| Compound | System | Method | Remark | Result |
|---|---|---|---|---|
| H-terminated Si(100)-(2×1) (one H per dimer atom) | band of the rock of CH3 bonded to Si (mixed with the antisymmetric Si-C stretch of CH3 bonded to Si; the 3rd highest in wavenumber of 3 such; 2 modes per cell) at the reacting site after the step Si-H* + SiMe3Cl → Si-SiMe3* + HCl, 1.2 nm² cell | rev-vdW-DF2 | the product may have lower forms | harmonic wavenumber (intensity-weighted mean) 675 cm-1 |
| the aqueous cleavage of the Si-N bond of SiF3-NHSiH3 (a cluster model of silicon nitride) by acid hydrolysis with H3O⁺ | 1 further explicit water, etchant at 1 mol/L, associative path | DLPNO-CCSD(T)/CBS//B3LYP-D4 plus ωB97M-V/SMD solvation | this method missed its lab check; with so few waters the barrier may be far off; ωB97M-V's Si-N barriers are far below those from measured etch rates | Gibbs energy barrier at 25 °C (largest rise from the reactants or any minimum reached first) 51.8 kJ/mol; log10 of the Eyring rate per bond in s⁻¹ (25 °C, 1 mol/L of etchant) 3.7 |